DFT results

ordered Hf0.5Ti1.5Sn in P3m1, no. 156 | optB88-vdW | calculated band gap 0.00 eV